[rev-vdW-DF2] subsurface H_i in Mo(111), hydrogen overlayer of 9.7 atoms/nm² (5 per cell), most loosely bound atom at its most stable interstitial site 2.15–4.3 Å deep, others left adsorbed: frequency ν of the softest of the three localized H modes with the host held fixed = 1037 cm⁻¹, ν_mid(H) (middle of 3 modes, fixed host) = 1471 cm⁻¹, highest of three vibrational eigenfrequencies with only the H atom free to move = 1530 cm⁻¹